DFT results

optB88-vdW//rev-vdW-DF2 run on dissociation of adsorbed HBr into Br* and H* on Mo(110) at a Br precoverage of 3.6 nm⁻², 1.12 nm² cell (remark: the same calculation in rev-vdW-DF2 missed its lab check on clean surfaces' barriers; the saddle is mainly another motion than the bond's breaking; the clean surface's value is doubtful) finished: difference in gas-referenced transition-state energy between the covered and clean surfaces (covered − clean) = -0.06 eV